First-principles data

HSE06 hybrid DFT predicts that a neutral Al vacancy (next to 10 Al) in LaFeAl11 [P-1] (26-atom cell, from the pure elements) (remark: doubtful: it includes the strain energy of another functional's geometry) has an energy of formation of 0.07 eV.
HSE06 hybrid DFT predicts that Fe3Nb3SO11 [P1] (middle pair) (remark: not the ground state; doubtful: it includes the strain energy of another functional's geometry) has a binding energy E$_b$ of the defect pair (negative for attraction) of -0.274 eV.
PET-OMat-S (machine-learned potential) predicts that the (11-20) surface of CoPt [R3m] (4.0 Å film) has a surface energy of 2.09 J/m^2.
DFT-LDA gives a (101)-oriented Ir2 Mg1 Y3 surface [P4/mmm] (thickness t = 9.9 Å) a density of states within about 0.2 eV of the Fermi energy of 0.753 states/eV per atom.